Simulation summary

Crystal & Symmetry & Theory & VBM depth below vacuum [eV] \\
\hline
K$_{3}$GaO$_{3}$ (11$\bar{1}$) surface & C2/m & r2SCAN meta-GGA & 3.37 \\